Formula	Space group	Functional	E$_{form}$ [eV/atom]
LiAgTaNbO$_6$	R3	PBEsol	-2.30